Simulation summary

MoSTe (Imm2), sheet, 2 monolayers; optB88-vdW; computed band gap 0.93 eV